First-principles data

## ordered Mg0.5Zn0.5Se [P-4m2], titanium-on-magnesium substitution (Ti_Mg), an ordered alloy
DD-RSH-CAM results
r_min(Ti–Se), charge state q = +2: 2.39 Å
Δr(Ti) from the lattice site, q = +2: 0.01 Å
r_min(Ti–Se), charge state q = +1: 2.49 Å
Δr(Ti) from the lattice site, q = +1: 0.01 Å
r_min(Ti–Se), charge state q = 0: 2.59 Å
Δr(Ti) from the lattice site, q = 0: 0.00 Å

## cristobalite-like GeSe2 [I-42d], titanium at an interstitial site (Ti_i)
HSE results
r_min(Ti–Se), charge state q = +3: 2.55 Å
r_min(Ti–Se), charge state q = +2: 2.58 Å
r_min(Ti–Se), charge state q = 0: 2.57 Å
r_min(Ti–Se), charge state q = -1: 2.47 Å
r_min(Ti–Se), charge state q = -3: 2.46 Å